{"formula": "amorphous HfO₂ with a surface F density of 6.7 nm⁻²", "case": "MoO2Cl2 adsorbed on a full inhibitor layer of (dimethylamino)trimethylsilane (bound by SiMe3(NMe2) + F* → C2H6N* + SiC3H9F; 2.5 per nm²), 1.19 nm² surface unit cell, gas-phase pressure of 10 Pa", "xc": "transition-state theory on r2SCAN+rVV10", "remark": "not checked against measurements; one patch of a glass that a learned potential made; the slab has a lower form; with estimated vibrations", "lg θeq for molecular adsorption at 400 °C, with no reactions considered": -4.2}
{"formula": "amorphous SiO₂ with 4.1 OH/nm²", "case": "dicarbonyl(methylcyclopentadienyl)(nitrosyl)molybdenum adsorbed on a full inhibitor layer of bis(dimethylamino)dimethylsilane (bound by SiMe2(NMe2)2 + H* → SiC4H12N* + C2H7N; 2.1 per nm²), 1.45 nm² surface unit cell, gas-phase pressure of 10 Pa", "xc": "transition-state theory on ωB97M-V//r2SCAN+rVV10", "remark": "not checked against measurements; one patch of a glass that a learned potential made; the slab has a lower form; with estimated vibrations", "lg θeq for molecular adsorption at 250 °C, with no reactions considered": -6.7}